dimerized Si(100) (2×1) with a single Cl chemisorbed on every dimer atom, one impact of a neutral 5 eV Cl atom, incident along the normal, aimed at a point 0.1 Å from the highest Si atom, on a line that passes 0.75 Å from Cl 1.9 Å above the top and 0.10 Å from Si at the top, slab at 0 K, depths below the host's highest atom, negative above it by r²SCAN molecular dynamics (remark: one trajectory, not a mean) -> net potential-energy increase ΔE_p after 1.3 fs -0.22 eV, net potential-energy increase ΔE_p after 13.1 fs -0.25 eV, net potential-energy increase ΔE_p after 24.9 fs -0.09 eV, net potential-energy increase ΔE_p after 37.4 fs 1.35 eV, net potential-energy increase ΔE_p after 44.2 fs 2.29 eV, net potential-energy increase ΔE_p after 60 fs 0.58 eV
C(0001) (graphite), one impact of a neutral 30 eV Ar atom, incident along the normal, aimed at a point 0.1 Å from the highest C atom, on a line that passes 0.10 Å from C at the top and 1.36 Å from C at the top, slab at 0 K, depths below the host's highest atom, negative above it by r²SCAN molecular dynamics (remark: one trajectory, not a mean) -> net potential-energy increase ΔE_p after 1.1 fs -0.03 eV, net potential-energy increase ΔE_p after 6.5 fs 0.20 eV, net potential-energy increase ΔE_p after 12 fs 2.26 eV, net potential-energy increase ΔE_p after 17.9 fs 10.23 eV, net potential-energy increase ΔE_p after 22.5 fs 15.48 eV, net potential-energy increase ΔE_p after 29.4 fs 16.47 eV